compound  theory  remark  result
SiHF* → SiH* + F* on the Si-terminated tetragonal WSi<sub>2</sub>(112) surface  optB88-vdW//rev-vdW-DF2  the same calculation in rev-vdW-DF2 missed its lab check; the surface itself rearranges  activation barrier from the adsorbed reactant 0.67 eV
CH<sub>3</sub>NCH<sub>2</sub>* -> CH<sub>3</sub>NCH* + H* on γ-TiAl(110) with Al termination  RPBE//rev-vdW-DF2  -  activation barrier from the adsorbed reactant 0.42 eV; energy of the transition state relative to the gas-phase reactant -0.02 eV